Simulation summary

compound; symmetry; case; functional; remark; electron effective mass [m_0]; measured
tetragonal silicon dioxide; I-4m2; +0.75% (100) biaxial strain; DFT (PBEsol); -; 0.63; SiO2 (amorphous): electron mass 0.5 m_e (film, tunnelling effective mass, thermally grown thin oxide, Fowler-Nordheim tunnelling)
Sc2InGaN4; I4/mmm; +1.5% biaxial strain in the (001) plane; DFT (PBE); doubtful: the gap is so narrow that the bands may be inverted; 0.19; -